DFT results

Task: estimate the r2SCAN+rVV10 shifted to the HSE06 gap result for Rb3Y2ScSe6 [C2/m].
Answer: RI (long-wavelength limit) 2.29, electronic dielectric constant 5.25, refractive index at a wavelength of 589 nm 2.45, static electronic birefringence 0.112, birefringence at 589 nm 0.161 and Abbe number V_d 10